Relaxed structures from a DFT study of these cases:
- an O vacancy with 2 N in place of 2 O beside it near the interface of amorphous Al2O3 on amorphous InGaZnO4
- an O vacancy near the interface of amorphous Al2O3 on amorphous InGaZnO4

They can include metastable forms and reference structures, such as a clean host or a free molecule. Learned potentials proposed many of the starting structures, and made any amorphous part.

A periodic cell (Al52Ga20In20N2O155Zn20, charge +6), relaxed in r2SCAN:
269
Lattice="11 0 0 0 11 0 0 0 25.6374" pbc="T T T"
In 2.498 3.712 0.118
Ga 8.396 3.718 0.091
O 7.414 9.359 0.158
O 0.372 9.935 0.257
Zn 3.51 0.463 0.618
O 5.671 7.043 0.724
Zn 6.88 0.176 0.777
O 9.199 5.298 0.927
In 9.314 9.094 0.862
In 3.583 7.471 1.036
Ga 5.664 5.134 1.076
O 5.693 3.155 1.228
In 0.059 6.25 1.166
O 3.73 5.242 1.286
Zn 10.909 3.108 1.379
O 0.349 1.155 1.573
O 2.993 2.127 1.596
O 9.034 2.742 1.566
O 3.305 9.83 1.644
O 1.537 7.559 1.911
Zn 1.414 9.596 1.888
O 8.65 10.698 2.064
O 0.955 4.597 2.441
O 9.501 7.631 2.502
O 5.718 0.467 2.589
Zn 8.416 5.875 2.594
Ga 10.178 0.529 2.782
Ga 5.267 2.332 2.788
O 6.529 5.455 2.82
Zn 2.954 4.702 2.939
O 4.068 7.66 3.056
Ga 2.368 1.881 3.316
Zn 8.402 2.955 3.326
O 0.214 10.001 3.43
In 4.323 9.803 3.487
O 3.814 3.098 3.816
Zn 2.208 7.408 3.882
In 7.402 10.914 3.858
O 6.653 2.655 3.998
O 9.364 4.544 4.038
Ga 10.174 8.488 4.026
Ga 0.206 4.194 4.074
In 5.235 6.389 4.112
O 9.207 1.191 4.181
O 0.828 2.434 4.168
O 2.974 0.399 4.271
O 6.178 9.234 4.304
O 3.237 5.604 4.695
O 0.436 7.391 4.746
O 8.892 9.425 5.035
Zn 1.548 10.188 4.983
O 3.001 8.87 5.07
Ga 6.608 2.488 5.835
O 7.205 0.658 5.901
In 3.506 3.848 5.91
O 0.459 4.681 5.869
In 7.208 8.383 5.891
O 8.628 6.697 6.111
O 5.592 6.902 6.113
In 9.459 0.319 6.202
Zn 3.572 0.812 6.238
In 9.252 4.453 6.214
O 4.896 2.248 6.4
Zn 0.638 2.432 6.394
Zn 0.994 6.471 6.363
O 0.433 10.511 6.496
O 2.391 2.293 6.699
O 9.833 2.416 6.723
In 3.95 8.244 6.832
N 7.379 3.865 6.886
N 9.349 7.18 7.082
O 4.471 10.348 7.131
Zn 6.08 5.221 7.499
O 1.835 7.754 7.498
O 10.023 6.307 7.624
O 4.294 4.443 7.753
O 7.071 8.875 7.837
In 6.523 10.912 7.816
Ga 0.844 9.369 7.899
O 8.614 0.365 8.139
In 8.295 2.491 8.46
Ga 4.559 2.706 8.503
O 6.249 1.883 8.716
O 4.335 8.307 8.896
O 10.345 9.169 8.902
O 3.615 1.183 9.075
O 2.129 9.923 9.142
Ga 4.016 10.272 9.066
O 9.302 4.086 9.324
O 6.319 5.92 9.372
O 0.022 1.427 9.461
Zn 2.421 7.726 9.549
Zn 1.817 0.814 9.734
In 6.479 8.179 9.746
O 5.779 10.358 9.829
In 9.638 10.951 9.974
In 0.106 3.416 10.083
O 1.914 4.234 10.185
Zn 8.134 5.289 10.202
O 4.625 3.494 10.326
Ga 10.15 7.98 10.345
O 8.432 7.207 10.44
O 8.209 1.484 10.527
Ga 4.931 5.302 10.481
O 0.754 7.119 10.487
Zn 6.22 1.237 10.588
O 3.499 6.522 10.688
Ga 3.034 3.102 11.27
O 9.81 9.477 11.437
O 2.07 1.567 11.521
In 1.717 5.767 11.809
O 3.443 9.355 11.804
Ga 4.365 7.609 12.02
O 6.005 8.564 12.002
In 8.981 2.506 12.121
O 10.745 3.568 12.132
O 5.575 6.005 12.125
O 5.209 1.285 12.189
O 8.04 4.549 12.234
Zn 7.562 6.466 12.415
Zn 4.984 10.39 12.402
O 2.983 4.285 12.645
O 10.143 0.903 12.904
Ga 0.986 1.246 12.989
Ga 9.865 9.144 13.237
Ga 2.293 9.116 13.264
O 3.194 7.259 13.388
O 8.364 7.912 13.408
O 0.56 8.315 13.418
O 0.5 5.647 13.507
Zn 4.452 4.987 13.551
Ga 5.871 2.021 13.707
O 7.754 2.144 13.792
O 1.634 10.778 13.84
Ga 6.737 8.606 13.89
O 5.906 3.825 13.971
Al 0.045 4.011 13.956
Al 7.705 4.114 14.017
O 6.211 10.332 14.084
O 1.015 2.557 14.227
Al 0.598 6.991 14.613
O 9.403 3.826 14.711
O 9.536 9.97 14.807
In 9.326 1.04 14.947
O 7.435 5.682 14.912
O 3.174 9.23 15.003
O 5.734 7.687 15.23
Al 3.631 7.526 15.313
O 5.263 1.508 15.386
O 4.151 5.753 15.373
O 1.967 6.785 15.644
Al 2.016 10.445 15.599
Al 6.128 0.002 15.724
O 10.237 7.255 15.658
O 3.062 3.469 15.816
O 0.622 4.309 15.926
Al 5.843 5.785 15.862
Al 1.423 2.556 16.004
Al 8.643 6.553 15.964
Al 2.384 5.086 16.064
O 7.765 0.365 16.261
O 2.255 1.023 16.253
Al 9.896 8.969 16.273
O 0.592 9.629 16.343
Al 4.588 2.844 16.413
O 8.193 8.27 16.364
O 10.561 1.95 16.46
Al 9.852 3.675 16.596
O 5.786 4.152 16.734
O 5.539 9.783 16.833
Al 6.549 8.277 16.959
O 8.906 5.184 17.061
O 8.117 2.839 17.212
O 3.911 7.696 17.269
O 6.645 6.441 17.373
Al 7.325 4.347 17.588
O 2.771 10.196 17.687
Al 7.869 1.214 17.797
O 2.354 5.28 17.829
O 4.284 1.992 17.909
Al 4.206 9.316 17.868
O 1.539 2.616 17.997
Al 2.634 1.089 18.09
Al 1.052 9.596 18.052
Al 2.738 6.895 18.341
O 10.145 9.113 18.402
O 10.354 3.632 18.463
Al 10.886 1.838 18.555
O 1.325 7.92 18.575
O 6.472 0.579 18.682
O 9.321 0.864 18.725
O 6.797 8.53 18.74
O 0.869 0.235 18.759
Al 1.214 4.265 18.772
Al 7.247 6.803 19.122
O 7.493 4.732 19.314
O 9.007 6.779 19.256
Al 10.694 7.453 19.321
Al 5.075 1.542 19.44
Al 9.446 4.986 19.38
O 0.225 5.66 19.525
O 4.588 9.352 19.648
Al 9.47 10.326 19.574
Al 6.402 9.998 19.795
O 3.349 0.899 19.867
O 3.573 6.725 19.883
O 2.18 4.094 20.295
O 0.479 1.993 20.367
O 5.932 2.837 20.439
O 6.046 6.424 20.384
O 8.018 10.169 20.517
Al 0.995 0.262 20.622
Al 4.886 7.773 20.744
Al 6.159 4.658 20.764
O 2.081 9.79 20.779
O 5.58 0.353 20.911
Al 3.767 10.477 20.925
Al 3.03 5.47 21.005
O 10.997 7.66 21.042
O 10.464 10.427 20.979
O 9.571 4.669 21.122
Al 1.419 2.973 21.448
O 6.203 8.785 21.521
Al 0.097 5.796 21.609
Al 6.517 1.674 21.717
O 4.462 4.656 21.707
Al 1.654 8.206 21.655
O 1.846 6.36 21.942
O 3.613 8.218 22.003
Al 7.652 9.524 22.119
O 8.201 2.105 22.239
O 7.119 4.71 22.337
Al 8.694 3.844 22.365
O 0.996 0.556 22.453
O 2.798 2.418 22.471
O 0.636 4.082 22.509
Al 10.634 10.281 22.736
Al 4.238 3.328 22.847
O 3.879 10.871 22.762
O 9.137 9.03 22.968
O 5.629 2.259 23.137
Al 2.491 0.839 23.23
O 10.298 6.048 23.248
O 0.85 9.001 23.159
O 7.085 10.948 23.167
Al 4.05 7.888 23.647
Al 6.611 5.678 23.725
Al 9.394 7.426 23.744
Al 8.375 1.169 23.78
O 5.127 6.541 23.794
Al 5.347 10.754 23.773
O 9.968 0.433 24.15
O 9.297 3.76 24.069
Al -0.001 4.441 24.083
O 7.688 7.056 24.191
O 5.21 9.081 24.347
O 4.166 3.492 24.617
O 2.683 7.973 24.849
Al 1.008 8.595 24.818
O 2.13 0.639 24.905
Al 5.738 2.565 25.056
O 6.709 4.524 25.139
Al 6.449 8.037 25.117
O 7.517 1.904 25.159
O 0.548 2.768 25.174
O 10.409 7.734 25.247
O 5.213 0.743 25.288
O 1.089 5.236 25.286
Al 0.412 0.863 25.368

A periodic cell (Al52Ga20In20N2O155Zn20, charge +4), relaxed in r2SCAN:
269
Lattice="11 0 0 0 11 0 0 0 25.6374" pbc="T T T"
Ga 8.391 3.712 0.068
O 7.476 9.364 0.147
In 2.494 3.698 0.166
O 0.393 9.929 0.264
Zn 3.491 0.452 0.644
O 5.666 7.035 0.664
Zn 6.954 0.193 0.807
O 9.246 5.27 0.869
In 9.365 9.089 0.915
In 3.585 7.463 1.023
Ga 5.681 5.131 1.1
O 5.679 3.123 1.242
In 0.1 6.229 1.153
O 3.754 5.23 1.26
Zn 10.871 3.102 1.412
O 8.992 2.713 1.515
O 0.295 1.159 1.573
O 2.96 2.103 1.617
O 3.292 9.841 1.673
O 1.575 7.527 1.878
Zn 1.409 9.545 1.951
O 8.604 10.693 2.071
O 1.003 4.588 2.414
O 9.539 7.587 2.476
Zn 8.475 5.821 2.582
O 5.728 0.433 2.697
Ga 10.167 0.488 2.809
Ga 5.254 2.315 2.822
O 6.565 5.529 2.78
Zn 3.059 4.712 2.953
O 4.117 7.699 3.002
Zn 8.366 2.865 3.288
Ga 2.337 1.852 3.352
O 0.129 9.959 3.379
In 4.351 9.82 3.525
O 3.782 3.058 3.83
O 9.379 4.457 3.874
In 7.417 10.759 3.934
O 6.608 2.781 3.991
Zn 2.371 7.329 3.952
Ga 0.227 4.217 4.053
In 5.479 6.69 4.106
Ga 10.062 8.337 4.117
O 9.176 1.201 4.165
O 0.807 2.459 4.174
O 2.889 0.348 4.299
O 6.236 9.003 4.369
O 3.421 5.656 4.631
O 0.674 7.76 4.755
Zn 1.475 9.924 4.962
O 3.163 8.859 5.106
O 8.927 9.556 5.058
O 8.972 6.84 5.277
Ga 6.548 2.513 5.809
O 0.372 4.855 5.796
O 7.15 0.698 5.866
In 3.505 3.947 5.897
In 9.114 4.612 6.011
In 7.547 8.23 6.077
In 9.513 0.42 6.191
Zn 3.449 0.875 6.216
O 5.711 6.919 6.182
O 4.835 2.284 6.402
Zn 0.591 2.647 6.423
Zn 0.544 6.776 6.436
O 0.477 10.57 6.496
O 2.342 2.431 6.699
O 9.782 2.538 6.679
N 7.325 3.901 6.83
N 9.555 7.237 6.808
In 4.069 8.302 6.867
O 4.411 10.451 7.166
Zn 6.037 5.284 7.395
O 1.804 7.838 7.537
O 9.219 6.115 7.562
O 4.273 4.507 7.761
In 6.483 10.98 7.777
O 6.976 8.95 7.873
Ga 0.858 9.455 7.924
O 8.6 0.435 8.104
In 8.284 2.573 8.403
Ga 4.544 2.762 8.464
O 6.239 1.943 8.693
O 4.279 8.389 8.936
O 10.328 9.236 8.904
O 3.571 1.295 9.101
Ga 3.95 10.373 9.075
O 2.084 10.046 9.199
Zn 8.28 5.734 9.305
O 6.273 6.082 9.26
O 10.963 1.528 9.483
O 9.17 4.072 9.513
Zn 2.405 7.662 9.482
Zn 1.759 0.93 9.726
In 6.397 8.295 9.773
O 5.71 10.45 9.842
In 9.601 0.011 9.968
In 0.053 3.522 10.109
O 1.891 4.272 10.213
O 4.64 3.542 10.314
Ga 4.99 5.344 10.428
O 8.45 7.296 10.421
Ga 10.185 8.06 10.35
O 8.166 1.475 10.549
O 0.747 7.123 10.503
Zn 6.183 1.315 10.572
O 3.509 6.527 10.671
Ga 3.044 3.134 11.256
O 2.08 1.598 11.542
O 9.863 9.533 11.461
O 3.45 9.359 11.845
In 1.746 5.789 11.853
Ga 4.362 7.61 12.002
O 5.993 8.587 11.969
In 8.916 2.587 12.097
O 5.622 6.019 12.08
O 5.219 1.311 12.218
O 10.754 3.558 12.171
Zn 7.757 6.34 12.16
Zn 5.011 10.406 12.393
O 8.062 4.498 12.464
O 3.017 4.293 12.657
O 10.117 0.971 12.911
Ga 0.963 1.273 12.98
Ga 9.846 9.082 13.235
O 8.375 7.825 13.339
Ga 2.278 9.114 13.264
O 3.205 7.23 13.383
O 0.56 8.28 13.449
Zn 4.525 5.005 13.501
O 0.524 5.618 13.559
Ga 5.881 2.034 13.737
Ga 6.75 8.508 13.833
O 1.597 10.776 13.832
O 7.754 2.133 13.854
Al 0.027 3.985 13.963
O 5.893 3.822 14.115
O 6.245 10.25 14.076
Al 7.722 4.085 14.152
O 1.019 2.553 14.262
Al 0.602 6.965 14.658
O 9.436 3.8 14.82
O 9.526 9.931 14.797
In 9.336 1.022 14.933
O 3.15 9.205 15.005
O 7.465 5.609 15.086
O 5.747 7.64 15.224
Al 3.64 7.5 15.307
O 5.278 1.454 15.402
O 4.154 5.724 15.377
Al 1.994 10.434 15.579
O 1.983 6.762 15.672
O 10.242 7.22 15.71
Al 6.161 10.949 15.699
O 3.079 3.425 15.834
Al 5.834 5.728 15.904
Al 1.434 2.533 16.03
O 0.654 4.282 16.023
Al 2.424 5.053 16.073
Al 8.659 6.51 16.079
O 7.786 0.327 16.269
O 2.256 0.99 16.265
Al 9.889 8.952 16.274
O 0.585 9.616 16.347
Al 4.601 2.797 16.424
O 8.2 8.238 16.402
O 10.571 1.901 16.492
Al 9.878 3.631 16.649
O 5.756 4.121 16.826
O 5.546 9.755 16.825
Al 6.541 8.241 16.957
O 8.107 2.817 17.232
O 8.955 5.158 17.208
O 3.933 7.677 17.275
O 6.642 6.413 17.416
Al 7.316 4.318 17.634
O 2.78 10.171 17.707
Al 7.874 1.18 17.801
O 2.426 5.245 17.842
O 4.289 1.938 17.918
Al 4.22 9.299 17.873
O 1.556 2.577 18.022
Al 2.642 1.052 18.103
Al 1.062 9.573 18.052
Al 2.749 6.876 18.338
O 10.153 9.086 18.41
O 10.359 3.558 18.503
Al 10.896 1.794 18.574
O 1.343 7.909 18.576
O 6.479 0.546 18.694
O 9.321 0.826 18.738
Al 1.21 4.253 18.728
O 6.778 8.512 18.745
O 0.872 0.198 18.777
Al 7.232 6.796 19.155
Al 9.451 4.992 19.326
O 8.981 6.795 19.308
Al 10.696 7.431 19.31
O 7.483 4.708 19.354
O 0.203 5.664 19.374
Al 5.078 1.505 19.451
Al 9.473 10.291 19.585
O 4.584 9.33 19.658
Al 6.401 9.97 19.807
O 3.35 0.868 19.886
O 3.558 6.712 19.899
O 2.12 4.099 20.293
O 0.475 1.941 20.392
O 5.934 2.8 20.443
O 6.024 6.398 20.402
O 8.021 10.139 20.525
Al 0.997 0.222 20.642
Al 6.151 4.627 20.771
Al 4.877 7.751 20.755
O 2.082 9.758 20.793
O 5.579 0.321 20.921
Al 3.767 10.445 20.947
Al 3.019 5.441 21.004
O 0.015 7.6 21.036
O 10.465 10.38 20.993
O 9.604 4.673 21.091
Al 1.399 2.958 21.445
O 6.206 8.76 21.518
Al 6.515 1.643 21.728
O 4.444 4.597 21.681
Al 0.087 5.773 21.659
Al 1.659 8.174 21.669
O 1.848 6.325 21.964
O 3.612 8.215 22.009
Al 7.65 9.501 22.129
O 8.202 2.096 22.219
Al 8.71 3.841 22.334
O 7.126 4.694 22.335
O 0.999 0.507 22.471
O 2.782 2.396 22.458
O 0.618 4.052 22.524
Al 10.631 10.25 22.756
O 3.881 10.856 22.787
Al 4.223 3.297 22.857
O 9.132 9.001 22.975
O 5.617 2.229 23.142
Al 2.487 0.826 23.243
O 0.84 8.96 23.165
O 7.087 10.942 23.156
O 10.269 6.014 23.271
Al 4.071 7.855 23.644
Al 6.593 5.659 23.726
O 5.077 6.457 23.711
Al 8.384 1.175 23.771
Al 9.39 7.406 23.773
Al 5.355 10.74 23.796
O 9.289 3.709 24.042
O 9.964 0.419 24.149
Al 0 4.38 24.117
O 7.671 7.039 24.187
O 5.255 9.044 24.32
O 4.141 3.433 24.625
O 2.705 7.983 24.832
Al 1.022 8.586 24.834
O 2.124 0.656 24.916
O 7.499 1.881 25.142
Al 5.72 2.535 25.079
O 6.697 4.508 25.143
Al 6.5 8.059 25.143
O 0.524 2.768 25.187
O 5.222 0.705 25.324
O 1.12 5.224 25.256
O 10.42 7.729 25.25
Al 0.404 0.856 25.393

A periodic cell (Al52Ga20In20N2O155Zn20, charge +6), relaxed in r2SCAN:
269
Lattice="11 0 0 0 11 0 0 0 25.6374" pbc="T T T"
Ga 8.381 3.74 0.072
In 2.493 3.695 0.155
O 7.464 9.363 0.166
O 0.388 9.928 0.28
Zn 3.497 0.432 0.64
O 5.655 7.024 0.653
Zn 6.949 0.201 0.802
O 9.196 5.296 0.901
In 9.353 9.072 0.931
In 3.587 7.459 1.03
Ga 5.663 5.12 1.082
O 5.687 3.129 1.231
In 0.065 6.228 1.171
O 3.735 5.226 1.285
Zn 10.868 3.097 1.374
O 9.001 2.706 1.486
O 0.333 1.165 1.598
O 3 2.097 1.624
O 3.298 9.818 1.681
O 1.574 7.503 1.923
Zn 1.405 9.537 1.947
O 8.624 10.689 2.078
O 0.975 4.556 2.433
O 9.56 7.581 2.496
Zn 8.429 5.869 2.615
O 5.745 0.459 2.677
Ga 10.2 0.445 2.806
Ga 5.251 2.326 2.805
O 6.526 5.493 2.785
Zn 2.981 4.704 2.955
O 4.122 7.67 3.031
Zn 8.362 2.846 3.244
Ga 2.358 1.85 3.342
O 0.163 9.933 3.412
In 4.366 9.809 3.516
O 3.791 3.084 3.84
O 9.371 4.432 3.853
Zn 2.293 7.397 3.883
In 7.433 10.808 3.923
O 6.614 2.811 3.984
O 9.218 1.208 4.149
Ga 0.194 4.142 4.054
In 5.335 6.486 4.126
Ga 9.987 8.209 4.222
O 2.94 0.368 4.305
O 0.874 2.443 4.267
O 6.201 9.134 4.415
O 3.281 5.635 4.689
O 0.613 7.67 4.858
Zn 1.486 9.988 4.919
O 3.117 8.865 5.091
O 8.928 9.547 5.089
O 8.798 6.847 5.202
Ga 6.586 2.562 5.794
O 0.296 4.83 5.806
O 7.207 0.765 5.867
In 3.515 3.902 5.912
In 9.041 4.853 5.9
In 7.425 8.198 5.932
In 9.559 0.396 6.144
Zn 3.497 0.859 6.192
O 5.634 6.859 6.175
O 4.876 2.287 6.4
Zn 0.622 2.577 6.45
Zn 0.997 6.534 6.358
O 0.536 10.581 6.497
O 9.806 2.509 6.697
O 2.382 2.399 6.804
N 7.393 3.971 6.843
In 4.069 8.285 6.834
O 4.468 10.429 7.152
Zn 6.068 5.283 7.508
O 1.904 7.768 7.521
In 6.548 10.915 7.709
O 4.305 4.478 7.784
O 7.093 8.88 7.807
Ga 0.922 9.392 7.847
O 8.631 0.381 8.063
In 8.329 2.543 8.279
Ga 4.574 2.718 8.442
N 9.875 5.214 8.364
O 0.003 5.538 8.495
O 6.293 1.924 8.624
O 10.395 9.161 8.821
O 4.413 8.35 8.917
O 2.19 9.933 9.134
Ga 4.086 10.306 9.065
O 3.679 1.225 9.183
O 0.054 1.407 9.349
O 9.457 4.3 9.337
O 6.351 5.933 9.424
Zn 2.473 7.754 9.523
Zn 1.855 0.777 9.681
In 6.565 8.217 9.733
O 5.866 10.417 9.818
In 9.629 10.954 9.848
O 2.009 4.255 10.216
In 0.327 3.211 10.261
O 4.721 3.497 10.332
O 8.527 7.249 10.265
Ga 10.21 8.028 10.305
O 8.297 1.667 10.38
Zn 6.243 1.343 10.494
Ga 4.939 5.316 10.473
Zn 8.012 5.403 10.47
O 0.819 7.192 10.528
O 3.533 6.538 10.673
Ga 3.146 3.088 11.266
O 9.822 9.539 11.378
O 1.929 1.682 11.452
In 1.774 5.789 11.821
O 3.444 9.372 11.795
Ga 4.368 7.63 12.008
O 5.999 8.587 11.984
O 5.226 1.319 12.123
In 8.967 2.451 12.138
O 10.667 3.601 12.149
O 8.011 4.521 12.247
O 5.55 6.003 12.173
Zn 5.02 10.413 12.273
O 2.999 4.245 12.661
Zn 7.414 6.367 12.777
O 10.15 0.889 12.917
Ga 0.993 1.233 13.009
Ga 9.858 9.167 13.182
Ga 2.296 9.117 13.252
O 3.163 7.253 13.35
O 8.34 7.95 13.357
O 0.546 8.334 13.403
O 0.506 5.641 13.491
Zn 4.447 4.956 13.573
Ga 5.846 1.978 13.697
O 7.738 2.097 13.791
O 1.674 10.787 13.84
Ga 6.726 8.679 13.858
O 5.909 3.787 13.975
Al 0.043 4.015 13.972
Al 7.701 4.024 14.054
O 6.196 10.395 14.058
O 1.022 2.563 14.218
Al 0.585 6.997 14.588
O 9.395 3.777 14.705
O 7.438 5.683 14.843
O 9.531 9.958 14.775
In 9.328 1.016 14.97
O 3.172 9.213 14.989
O 5.749 7.696 15.189
Al 3.618 7.519 15.308
O 5.245 1.51 15.389
O 4.154 5.759 15.362
O 1.955 6.777 15.619
O 10.222 7.239 15.636
Al 2.04 10.433 15.621
Al 6.112 0.007 15.726
O 3.057 3.477 15.813
O 0.606 4.303 15.911
Al 5.841 5.794 15.855
Al 1.423 2.55 16.005
Al 8.624 6.556 15.982
Al 2.361 5.086 16.061
O 2.266 1.026 16.247
Al 9.9 8.961 16.244
O 7.757 0.339 16.26
O 8.198 8.283 16.347
O 0.585 9.628 16.33
Al 4.578 2.847 16.42
O 10.567 1.936 16.451
Al 9.848 3.65 16.6
O 5.794 4.157 16.714
O 5.521 9.771 16.811
Al 6.557 8.291 16.945
O 8.877 5.146 17.007
O 8.107 2.8 17.197
O 6.676 6.451 17.325
O 3.908 7.676 17.259
Al 7.328 4.306 17.588
O 2.763 10.176 17.645
Al 7.861 1.18 17.805
O 2.343 5.274 17.82
O 4.282 1.997 17.916
Al 4.2 9.299 17.865
O 1.53 2.614 17.99
Al 1.039 9.584 18.049
Al 2.631 1.082 18.095
Al 2.739 6.882 18.348
O 10.152 9.103 18.404
O 10.336 3.619 18.455
Al 10.885 1.826 18.568
O 1.325 7.906 18.558
O 6.458 0.546 18.67
O 9.323 0.843 18.718
O 6.796 8.515 18.723
O 0.88 0.229 18.75
Al 1.21 4.258 18.778
Al 7.245 6.788 19.109
O 9.008 6.759 19.22
O 7.498 4.718 19.298
Al 10.697 7.436 19.318
Al 5.074 1.516 19.447
Al 9.447 4.971 19.399
O 0.218 5.645 19.511
O 4.577 9.326 19.636
Al 9.469 10.308 19.58
Al 6.393 9.965 19.808
O 3.349 0.866 19.854
O 3.565 6.702 19.887
O 2.165 4.081 20.295
O 0.475 1.982 20.362
O 5.951 2.805 20.431
O 6.035 6.395 20.355
O 8.015 10.158 20.512
Al 0.996 0.248 20.625
Al 4.881 7.746 20.746
Al 6.145 4.63 20.769
O 2.071 9.771 20.765
O 5.57 0.326 20.904
Al 3.762 10.443 20.939
Al 3.023 5.448 21.015
O 10.996 7.641 21.037
O 10.463 10.417 20.98
O 9.568 4.661 21.13
Al 1.409 2.958 21.457
O 6.214 8.761 21.481
Al 0.094 5.787 21.639
Al 6.514 1.639 21.729
O 4.453 4.606 21.679
Al 1.649 8.199 21.664
O 1.849 6.353 21.949
O 3.615 8.236 21.993
Al 7.651 9.505 22.119
O 8.198 2.09 22.236
O 7.109 4.699 22.332
O 1.002 0.546 22.445
Al 8.681 3.831 22.369
O 2.792 2.403 22.464
O 0.633 4.078 22.512
Al 10.631 10.275 22.745
O 3.877 10.859 22.773
Al 4.23 3.309 22.86
O 9.135 9.014 22.962
O 5.614 2.232 23.137
O 7.076 10.937 23.146
Al 2.49 0.83 23.241
O 0.849 8.995 23.161
O 10.287 6.039 23.261
Al 4.055 7.863 23.638
Al 6.579 5.672 23.72
O 5.061 6.463 23.689
Al 8.378 1.156 23.781
Al 9.386 7.418 23.767
Al 5.345 10.739 23.792
O 9.972 0.42 24.148
O 9.294 3.738 24.058
Al 0.001 4.412 24.1
O 7.663 7.052 24.175
O 5.246 9.044 24.315
O 4.147 3.449 24.627
O 2.692 7.981 24.841
Al 1.012 8.597 24.827
O 2.127 0.631 24.914
O 7.494 1.874 25.141
Al 5.722 2.532 25.07
O 6.69 4.513 25.13
Al 6.493 8.064 25.144
O 0.546 2.756 25.176
O 5.212 0.706 25.315
O 1.096 5.222 25.284
O 10.416 7.734 25.253
Al 0.414 0.848 25.4
